DFT results

We ran r2SCAN+rVV10 on Sn7Mo3Se6 (P-6m2, No. 187) and found that its density is 6.88 g/cm³, its energy above competing phases is 72 meV/atom, its cohesive energy is 4.01 eV/atom and its states at Fermi level is 0.30 per eV per atom.
When silicon(IV) sulfide (P2_1/c, No. 14) is calculated with HSE, the computed least direct gap is 4.15 eV.
When RbTh2Se6 (Immm, No. 71) is calculated with r2SCAN+rVV10, the formation energy is -1.7 eV/atom.
When As2Te2S (R-3m, No. 166) is calculated with r2SCAN, of the electrons alone, the birefringence is 2.096 and the refractive index is 5.310.